[r2SCAN] trigonal CsGaMo2O8 (cesium gallium molybdenum oxide) in P-3: volume per atom = 18 Å³/atom
[r²SCANh] monoclinic NaYCl4 (sodium yttrium chloride) in P2/c: calculated electronic band gap = 6.0 eV
[PBE] CaSiN2 in I-42d: E_form = -1.2 eV per atom
[HSE06] orthorhombic AgB5S8 in Imm2: calculated minimum direct energy gap = 2.38 eV
[r2SCAN] orthorhombic Ca2PO3N in Pnma: volume per atom = 12 Å³/atom
[PBE] Bi2Si2O7 in P-1: volume per atom = 14 Å³/atom
[r²SCAN+rVV10] rhombohedral TiP2O7 in R-3: E_form = -2.7 eV per atom
[r²SCAN+rVV10] rhombohedral Zr2TiI6 (zirconium titanium iodide) in R-3m: magnetovolume expansion = 2.35 %, magnetic deformation Σ_M = 0.60 %
[r²SCAN+U, with Eu²⁺ and U = 5 eV] tetragonal EuSO4 in I-42m: energy position of the first unoccupied 4f state from r²SCAN+U = 13.5 eV, r2SCAN+U energy of the highest occupied 4f state = 2.6 eV
[r2SCAN] LiLuS2 in C2: ρ = 5.27 g/cm³, decomposition energy ΔE_d (compound minus competing phases) = 8 meV atom⁻¹, cohesive energy (E_coh) = 5.04 eV per atom
[r2SCAN] trigonal Mg2LiPS in P3m1: volume per atom = 20 Å³/atom
[r²SCAN+rVV10] monoclinic Ba(OH)2·2H2O in Pm: magnetization M = 0.0 μ_B/atom